Computed values

monoclinic Gd2O3, barium dopant on a gadolinium site (site 2 of 3), 1 out of 12 / r²SCAN / net spin moment of the cell: 76 μB / largest spin moment on one atom: 6.917 μB
V5Cr (Cmmm, no. 65) / HSE / calculated band gap: 0.00 eV
CaFeCoC2 (I-4m2, no. 119), boron dopant on a carbon site, x_B = 25% / AM05 / density of states within about 0.4 eV of the Fermi level: 0.389 states/eV per atom
Ir2O2F3 (C2/c), (001) surface, 5.4 Å film / r²SCAN / surface energy: 1.59 J/m²